## Pb4Sb6S13 (C2/m)
r2SCAN+rVV10 shifted to the HSE06 gap results
calculated excess of the optical onset over the energy gap: 0.17 eV
direct absorption onset at α = 10 μm⁻¹: 2.20 eV
α_dir(589 nm): 7.9 per μm
limiting efficiency of a 0.5-micrometre-thick solar cell based on the direct absorption spectrum: 27.8 %